Simulation summary

When CH3CH2CH adsorbed on Al3Sc(111) exposing both Al and Sc atoms is calculated with optB88-vdW//rev-vdW-DF2 (remark: the same calculation in rev-vdW-DF2 missed its lab check), the formation energy (against CH4(g) and H2(g)) is 1.51 eV.
When the surface step CCHCCH2O* + O* → CCHCCHO* + OH* on the (10-11) face of ruthenium is calculated with RPBE//rev-vdW-DF2 (remark: not checked against measurements), the reaction energy (each species adsorbed separately) is 0.15 eV.
We ran rev-vdW-DF2 on an ordered monolayer of C6H6O (R-OH → RO* + ½ H2, R = phenyl) on pristine Cu(111) (coverage 5.21 molecules nm⁻², 2 per surface cell) and found that its mean number of bonds to the surface is 3 per molecule and its mean bond length from the molecule's O to the surface's Cu is 2.07 Å.
When the aqueous conversion of [Cu(NO3)(OH)(H2O)3] (square pyramidal, doublet, ligand bound by 1 O) to [Cu(NO3)(OH)(H2O)2] (square planar, doublet, ligand bound by 1 O) (balanced by liquid water; ligand, in any protonation state: nitrate) is calculated with LC-ωPBE-D3(BJ)/SMD//B3LYP-D4 with no outer waters (remark: not checked against measurements), the standard Gibbs energy change at 25 °C is -0.3 kJ/mol.
When a complex of C at an interstitial site and O at an interstitial site in diamond cubic elemental silicon (charge +1, spin 1/2, about Cs symmetry, nucleus: O with 3 Si at 1.77 to 1.84 Å, part of the defect, 2.53 Å from the atom with the most spin) is calculated with HSE06 (remark: sensitive to the k-mesh), the isotropic ¹⁷O hyperfine coupling a is 3.13 MHz, the axial ¹⁷O hyperfine coupling b (A∥ = a + 2b) is 0.39 MHz, the quadrupole coupling eQVzz/h of ¹⁷O is 6.08 MHz, the field-gradient asymmetry η is 0.39, the net spin on the atom (in its Voronoi cell) is -0.001 electrons and the net p spin on the atom (in its PAW sphere) is -0.003 electrons.
When the transition state of the gas-phase ligand exchange Pt(CH3)2(cod) + AlH3 → PtH(CH3)(cod) + AlH2(CH3) (singlet path, step 1 of 2; cod: 1,5-cyclooctadiene) is calculated with ωB97X-D3(BJ), the Al-C distance (bond that the reaction forms) is 2.33 Å and the Al-C Mayer bond order (bond that the reaction forms) is 0.37.
When gaseous [(CuBr)2]⁻ (doublet, rearranged, anion of: copper monobromide dimer) is calculated with ωB97X-D3(BJ), the zero-point energy is 0.054 eV.
When an interstitial B atom beneath the Rh(111) surface (1.8 B atoms/nm², lowest-energy site 2.15–4.3 Å below the surface) is calculated with r2SCAN+rVV10 on rescaled rev-vdW-DF2 geometries (remark: the same calculation in rev-vdW-DF2 missed its lab check on pure metals; the slab may have a lower magnetic state), the absorption energy (B taken from gaseous BH3 minus 3/2 H2, negative if exothermic) is -1.16 eV and the energy relative to B on the surface is 0.20 eV.
When an In atom (bonded to 6 O; 3.00 Å from the defect) at an O vacancy holding two H (charge +2; as one H on metal and a hydroxyl; the missing O was bonded to 1 In and 2 Zn; nearest metals Zn at 1.9 Å, In at 2.2 Å, Zn at 2.4 Å, In at 3.1 Å and Zn at 3.6 Å) in amorphous oxide with a metal composition of In:Ga:Zn = 2:1:3 is calculated with r²SCAN (remark: not checked against measurements; a learned potential made the glass; without the cell's charged background, about 0.2 eV higher per unit of positive charge; with the core hole its sign may differ), the initial-state In 1s binding-energy shift (relative to its element's mean in the defect-free film) is 0.19 eV and the initial-state In 1s binding-energy shift (relative to the same atom without the defect) is 0.35 eV.
When the reaction Mo(PF3)* → Mo* + PF3* on Si-terminated tetragonal MoSi2(112) is calculated with harmonic transition-state theory on optB88-vdW//rev-vdW-DF2 (remark: the same calculation in rev-vdW-DF2 missed its lab check on barriers), the log10 of the forward rate constant in s⁻¹ (200 °C) is -0.5, the log10 of the forward rate constant in s⁻¹ (300 °C) is 1.9, the log10 of the forward rate constant in s⁻¹ (400 °C) is 3.5 and the log10 of the backward rate constant in s⁻¹ (300 °C, per site at unit coverages) is 13.1.
We ran ωB97M-V//ωB97X-D3(BJ) on gaseous SrMe2 (name: dimethylstrontium) and found that its C 2p share of the orbital emptied by vertical ionization is 83 %, its C 2s share of the orbital emptied by vertical ionization is 8 %, its share of the orbital emptied by vertical ionization that lies outside the free atoms' occupied shells is 6 % and its root-mean-square radius of the orbital emptied by vertical ionization is 2.3 Å.
When Cr on Ga's site in InGaZnO4 (P2/m) (Ga and Zn ordered in rows, charge +1, spin 1, about Cs symmetry, nucleus: In with 6 O at 2.16 to 2.27 Å, 3.61 Å from the atom with the most spin) is calculated with DD-PBE0 on HSE06 geometries, the quadrupole coupling eQVzz/h of ¹¹⁵In is 210 MHz and the net spin on the atom (in its Voronoi cell) is 0.003 electrons.
When Si–Ge bond cleavage in SiH(GeH3)2-GeH3 (a cluster model of SiGe) by OH⁻ in aqueous solution (associative attack at 1 molar etchant, with 3 more water molecules included explicitly) is calculated with ωB97M-V/SMD//B3LYP-D4 (remark: this method missed its lab check), the Gibbs energy of the reactant complex relative to the separated reactants (25 °C) is 33.1 kJ/mol, the Gibbs energy of the first transition state relative to the separated reactants (Si-O forms, 25 °C) is 54.6 kJ/mol, the Gibbs energy of the first intermediate relative to the separated reactants (adduct, 25 °C) is 28.7 kJ/mol, the Gibbs energy of the second intermediate relative to the separated reactants (with the bond broken and a new group on the center, 25 °C) is 23.2 kJ/mol, the Gibbs energy of the third transition state relative to the separated reactants (H transfer, 25 °C) is 29.4 kJ/mol and the Gibbs energy of the product complex relative to the separated reactants (25 °C) is -43.7 kJ/mol.
When the reaction O-SiMe3* + O3 → O-SiMe2(CH2-OOOH)* (oxidant's insertion; following O-H* + SiMe3(NMe2) → O-SiMe3* + HNMe2; the grafted Si is bonded to one O of the surface) on α-cristobalite SiO2(101) surface with a single-silanol density of 4.9 nm⁻² (in-plane supercell area 1.63 nm²) is calculated with transition-state theory on HSE06-D3(BJ)//r2SCAN+rVV10 (remark: not checked against measurements; a spin crossing wasn't calculated; one determinant describes ozone poorly), the log10 of the rate constant of crossing the barrier in s⁻¹ (from the adsorbed state, 300 °C) is 6.7 and the log10 of the rate constant of crossing the barrier in s⁻¹ (from the adsorbed state, 400 °C) is 7.5.
We ran ωB97M(2)//PBE0-D3(BJ) on the gas-phase reaction GeMe2(OMe)2 → GeMe(OMe)2 + Me and found that its bond dissociation enthalpy at 298 K is 345.3 kJ/mol.
We ran scalar-relativistic r2SCAN on an isolated Ge⁰–Pd⁰ atom pair (lowest-lying state found, central collision (b = 0), energy in the centre-of-mass frame) (remark: not checked against measurements) and found that its distance of closest approach (at 1000 eV) is 0.627 Å and its distance of closest approach (at 3000 eV) is 0.454 Å.
We ran r2SCAN+rVV10 on trichloro(cyclopentadienyl)hafnium adsorbed on a full inhibitor layer of (dimethylamino)trimethylsilane (bound by SiMe3(NMe2) + H* → SiC3H9* + C2H7N; 2.5 per nm²), less one molecule per cell, on a-HfO2 (6.7 OH/nm²) (in-plane cell area 1.19 nm²) (remark: not checked against measurements; includes a rearrangement of the surface; one patch of a glass that a learned potential made) and found that its molecular adsorption energy (negative if bound) is -1.28 eV.
We ran HSE06 ΔSCF on r2SCAN geometries on a Ga atom (neighbours O at 1.82, 1.83 and 1.90 Å; H at 1.59 Å; nearest metal Ga at 3.07 Å; 1.59 Å from the defect) at an O vacancy holding one H (charge -1; as H on metal; the missing O was bonded to 2 In and 1 Ga; nearest metals In at 1.9 Å, Ga at 2.1 Å, In at 2.3 Å, Zn at 2.7 Å and Zn at 3.2 Å) in amorphous oxide with a metal composition of In:Ga:Zn = 2:1:1 (remark: not checked against measurements; a learned potential made the glass; it may ionize in a larger cell; metals trap two of the electrons, and in HSE06 such forms are almost never as stable as charge +1; without the cell's charged background, about 0.2 eV higher per unit of positive charge) and found that its core-level Ga 2p binding-energy shift (relative to its element's mean in the defect-free film) is -0.35 eV.
When the aqueous conversion of [Fe(C2O4)(H2O)4] (octahedral, quintet, ligand bound by 2 carboxyl O) to [Fe(C2O4)(H2O)5] (pentagonal bipyramidal, quintet, ligand bound by 2 carboxyl O) (balanced by liquid water; ligand, in any protonation state: oxalate) is calculated with r2SCAN-D4/SMD//B3LYP-D4 with no outer waters (remark: not checked against measurements), the standard Gibbs energy change at 25 °C is 25.1 kJ/mol.
When Hf substituting for Al at the 180° domain wall on (21-30) in wurtzite AlN (inversion domain boundary (IDB*) stepping via migration of its kinks, kink spacing 2½ cells, +2% biaxial strain normal to the polar axis, q = +1, 82 Å² of wall per defect) is calculated with HSE06 on r2SCAN+rVV10 geometries (remark: not checked against measurements; uncorrected for its images' field, which can attract the wall), the barrier for the wall to step through the defect (easier direction) is 0.569 eV, the barrier for the wall to step through the defect (harder direction) is 0.576 eV, the highest overall climb for the wall to pass the defect (easier direction) is 0.944 eV and the highest overall climb for the wall to pass the defect (harder direction) is 0.953 eV.
When lattice diffusion of H in fcc Al is calculated with RPBE (remark: the same calculation in r2SCAN missed its lab check), the activation energy including any defect formation is 0.18 eV.
When the reaction ZrBr3* → ZrBr2* + Br* on Si-terminated ZrSi2(021) (axes c < a < b) is calculated with rev-vdW-DF2, the Zr-Br distance in the transition state (breaking bond) is 3.55 Å, the magnitude of the transition state's imaginary frequency (rigid slab) is 71 cm-1, the net Bader charge on the adsorbate in the transition state is -0.21 e and the zero-point correction to the forward barrier is -0.01 eV.
When an N vacancy near the interface of Si4O5N2 on Si(001) (4.1 Å into the amorphous Si4O5N2 from interface 1, at a site bonded to 3 Si, Fermi level at the VBM of Si, against N2 molecules) is calculated with r²SCAN (remark: one site in one model; the defect moves or rebonds away from this site; not checked against measurements), the formation energy (charge -1) is 5.53 eV.
When In–O bond cleavage in In(OH)2(H2O)-OIn(OH)2(H2O) (a cluster model of In2O3) by OH⁻ in aqueous solution (with 3 extra water molecules treated explicitly, 1 mol L⁻¹ etchant, via hydrolysis) is calculated with PBE0-D3(BJ)/SMD//B3LYP-D4 (remark: this method missed its lab check; the change with temperature is unreliable; the metal has fewer neighbors than in many solids, so may react far more easily than its film; the metal may hold too few waters; ωB97M-V's barriers on metals are below measured ones; forms with a further bridge, which can be much lower, were left out), the log10 of the Eyring rate per bond in s⁻¹ (80 °C, 1 mol/L of etchant) is 9.7.
We ran RPBE-D3//r2SCAN+rVV10 on EtOH adsorbed on bare MgO(100) (0.71 intact molecules per nm²) and found that its adsorption energy (negative if bound) is -0.74 eV.
We ran a mean-field microkinetic model on r2SCAN+rVV10//rev-vdW-DF2 (worse than guessing on published processes) on NiSi2 ALD (thermal, substrate: Si-terminated NiSi2(111), pulse 1: Ni(acetylacetonate)2, pulse 2: Si3H8) (doses: 10 Pa for 2 s then 100 Pa for 10 s, with 5 s purges, acac: acetylacetonate) (remark: this model missed its lab check; the model has no sink for the precursor's carbon, so any that stays limits growth; saturation is unsure, as dense layers rebuild the surface; no growth of NiSi2, with solid SiO2 favoured; that may be false, as this functional puts deposition too far uphill) and found that its net Ni growth per cycle (100 °C) is 0.00 atoms/nm², its net Si growth per cycle (100 °C) is 0.00 atoms/nm², its net Ni growth per cycle (300 °C) is 0.00 atoms/nm², its net Si growth per cycle (300 °C) is 0.00 atoms/nm², its net Ni growth per cycle (400 °C) is 0.00 atoms/nm² and its net Si growth per cycle (400 °C) is 0.00 atoms/nm².
We ran transition-state theory on r2SCAN+rVV10 on the reaction [C5HF6O2]* + MoCl5 → Cl* + [C5HF6O2]MoCl4 at a full inhibitor layer of hexafluoroacetylacetone (enol) (bound by Hhfac + NH2* → C5HO2F6* + NH3; 1.7 per nm²) on NH2/NH-terminated amorphous Si3N4 (4.3 NH2/nm², 4.3 NH/nm²) (surface cell area 1.16 nm², p = 10 Pa) (remark: not checked against measurements; a higher saddle may lie on the way; its edge-sharing tetrahedra may be unusually reactive; one patch of a glass that a learned potential made; the slab has a lower form; with estimated vibrations) and found that its log10 of the net rate per site in s⁻¹, ignoring competing reactions (250 °C) is -18.7, its log10 of the net rate per site in s⁻¹, ignoring competing reactions (400 °C) is -14.8 and its log10 of the net rate per site in s⁻¹, ignoring competing reactions (550 °C) is -12.3.
When the electron-induced loss of a singly charged iodine cation from gas-phase GeFI leaving neutral GeF and 2 free electrons is calculated with B2GP-PLYP-D3(BJ)//ωB97X-D3(BJ) (remark: not checked against measurements), the thermochemical threshold energy at 0 K is 13.17 eV.
We ran RPBE on Ti substituting for Ni at the Σ5 (310)[001] symmetric tilt grain boundary in CsCl-type NiAl (1.29 solute atoms per nm²) (remark: not checked against measurements) and found that its segregation energy from the same sort of site in bulk NiAl (negative if bound) (most stable site) is -1.42 eV.
We ran HSE06-D3//r2SCAN+rVV10 on TiCl4 on pristine cubic (bixbyite) In2O3(111) (coverage 0.56 per nm², reacted: split into TiCl3 (on In and O) and Cl (on In), 1 Ti-Cl bond opened) (remark: not checked against measurements; other products may be lower) and found that its reactive adsorption energy from the gas (negative if exothermic) is -3.43 eV.
We ran ωB97M-V//PBE0-D3(BJ) on the gas-phase reaction Ru(iPr-amd)2 + H2O → Ru(OH)(iPr-amd) + HiPr-amd (iPr-amd: N,N'-diisopropylacetamidinato) (remark: not checked against measurements; the saddle lies below the separated products; the barrier from the reactants' complex may be much higher) and found that its activation enthalpy at 298 K (one step, from separated reactants) is 0.8 kJ/mol, its Gibbs energy of activation at 298 K and 1 bar (one step, from separated reactants) is 47 kJ/mol, its Gibbs energy of activation at 500 K and 1 bar (one step, from separated reactants) is 80 kJ/mol and its Gibbs energy of activation at 700 K and 1 bar (one step, from separated reactants) is 113 kJ/mol.
We ran rev-vdW-DF2 on the reaction Ir(EtCp)* + O* → Ir* + cyclo[C(CH2CH3)(O)CHCHCHCH]* on Ir(211) (remark: this method missed its lab check; the saddle is only one stage's, and another may be higher; DFT didn't follow the whole path) and found that its activation barrier from the separately adsorbed reactants is 2.79 eV.